First-principles data

According to r²SCAN, Si on B's site in BN [F-43m] (charge -1) (remark: such values missed their lab check, which had only other elements) has an initial-state B 1s binding-energy shift from the perfect crystal (mean over 2 atoms 2.1 Å from the defect's centre) of -1.12 eV, an initial-state B 1s binding-energy shift from the perfect crystal (one atom 2.5 Å from the defect's centre) of -0.39 eV, an initial-state B 1s binding-energy shift from the perfect crystal (mean over 4 atoms 2.6 Å from the defect's centre, the lower in value of 2 sorts there) of -0.38 eV, an initial-state B 1s binding-energy shift from the perfect crystal (mean over 2 atoms 2.6 Å from the defect's centre, the higher in value of 2 sorts there) of -0.20 eV, an initial-state B 1s binding-energy shift from the perfect crystal (mean over 2 atoms 2.7 Å from the defect's centre) of -0.17 eV and an initial-state B 1s binding-energy shift from the perfect crystal (mean over 2 atoms 4.4 Å from the defect's centre) of -0.89 eV.